formula  system  functional  remark  distance from Fe to C (the 8th to 10th nearest C) [Å]  stretching force constant between Fe and C (the 8th to 10th nearest C) [eV/Å²]
cubic diamond (carbon)  interstitial Fe atom (Fe_i), charge state +2  DFT (PBEsol)  from a small supercell, whose images affect the defect strongly  1.95  12.4